DFT results

r2SCAN run on Sr₃Ir₂O₉ (C2, #5) finished: average volume per atom = 13 A^3/atom
r2SCAN run on NaNbO3 (Pnma) finished: crystal density = 4.65 g/cc, energy relative to competing phases = 7 meV per atom, atomization energy per atom = 5.94 eV per atom; vs measured: NaNbO3 (orthorhombic, Pbcm): density 4.55 g/cm³
G0W0 from r²SCAN run on CaSiF₆ (R-3, #148) finished: smallest vertical quasi-particle gap at the G₀W₀ level with an r²SCAN reference = 13.14 eV, E_g,dir − E_g (G0W0 on r2SCAN) = 0.03 eV
PBE run on Be₆Si₃N₈ (P-4m2, #115) finished: average volume per atom = 8 A^3/atom